[r²SCAN] BaAu2In (space group R-3m), neutral In interstitial, 32-atom cell, from the pure elements: formation energy = 0.6 eV